crystal	theory	shortest Ti–N bond length between adsorbate and surface [Å]	minimum Ti-Ti bond length between adsorbate and surface [Å]	shortest F–Ti bond length between adsorbate and surface [Å]	shortest N–Ti bond length between adsorbate and surface [Å]	titanium–fluorine bond length in the adsorbate [Å]	titanium–nitrogen bond length in the adsorbate [Å]
adsorbed Ti(NH₂)F₃ on N/Ti-terminated TiN(100)	rev-vdW-DF2	1.89	2.91	2.14	2.21	1.95	2.06